Calculated properties

crystal	symmetry	case	theory	result
Sc3AlN4	R-3m	-1.6% uniaxial strain along [0001]	DFT (PBEsol)	total energy per atom referenced to zero strain 3.773 meV/atom; σ (uniaxial, tension positive) -6.968 GPa
tetragonal strontium copper titanium oxide (SrCuTiO4)	I4mm, no. 107	-	DFT (PBE)	formation energy per atom -2.0 eV atom⁻¹
tetragonal strontium hafnium tin oxide (Sr2HfSnO6)	P4/m, no. 83	-	HSE06@PBE	calculated Eg (direct) 5.363 eV
rhombohedral AlBN2	R3m, no. 160	(0001)-plane biaxial strain: -1%	HSE06@PBE	calculated band gap 4.5 eV